Computed values

wurtzite CdSe, +2.25% [0001]/[11-20] shear strain / LAK / orientationally averaged effective hole mass (harmonic average) 0.315 m₀ / strain energy per atom 0.666 meV atom⁻¹ / shear stress σ_s 0.308 GPa; vs lab value: unstrained CdSe (P63mc): hole mass = 0.6 m_e